Calculated properties

Sr3Mn2Sb2Te2 (space group R-3m) / HSE06 / calculated band gap: 1.13 eV
Zr2Nb2Cu3 (space group P6/mmm) / PBEsol / magnetic moment: 0.00 μB/atom
half-Heusler LiGaSi / PBE / density: 3.38 g/cm³ / energy above competing phases: 14 meV/atom / cohesive energy: 3.13 eV/atom
Eu2O(OH)Cl (space group C2/m) / PBE / magnetic moment: 2.33 μB/atom